RPA@r2SCAN run on V2MoRu (space group P4/mmm) finished: energy of formation = -0.3 eV per atom
MACE-MPA-0 (machine-learned potential) run on Ti₂VMoN₂ (space group Imm2, orthorhombic) finished: energy of formation = -1.0 eV per atom
HSE06 run on Cs₃Rb₃Cl₂Br₄ (space group C2, monoclinic) finished: energy of formation = -2.0 eV per atom
TPSS run on Nb₂Mo₄IrGa (space group Pm, monoclinic) (remark: doubtful: it includes the strain energy of another functional's geometry) finished: energy of formation = -0.2 eV per atom
r2SCAN run on MgZn₂Sc₂O₆ (space group R3m, rhombohedral) finished: energy of formation = -2.8 eV per atom
rSCAN run on Hf₂NbGa (space group P4/mmm, tetragonal) finished: energy of formation = -0.3 eV per atom
LDA run on RbSrH2F (space group P4/mmm) finished: energy of formation = -1.5 eV per atom
LDA run on Ga₅AlSb₆ (space group P31m, trigonal) (remark: doubtful: it includes the strain energy of another functional's geometry) finished: energy of formation = -0.1 eV per atom
r2SCAN run on TiMoNi (space group I4mm, tetragonal) finished: energy of formation = -0.1 eV per atom
r2SCAN run on Ti₂AgB₂ (space group Cmmm, orthorhombic) finished: energy of formation = -0.6 eV per atom
RPA@r2SCAN run on PtAu (space group Pmmn, orthorhombic) finished: energy of formation = 0.1 eV per atom
SG4 run on Hf₂Zr₂GeSi (space group C2, monoclinic) finished: energy of formation = -0.8 eV per atom
PET-OMat-S (machine-learned potential) run on HfNbV₂C₄ (space group P2/m, monoclinic) finished: energy of formation = -0.6 eV per atom
PBEsol run on InAlBAs₃ (space group Cm, monoclinic) finished: energy of formation = -0.1 eV per atom
MACE-MPA-0 (machine-learned potential) run on CsCuC2 (space group P4/mmm) finished: energy of formation = 0.2 eV per atom
LDA run on Ir₅LiAl₄ (space group P4/mmm, tetragonal) (remark: doubtful: it includes the strain energy of another functional's geometry) finished: energy of formation = -0.8 eV per atom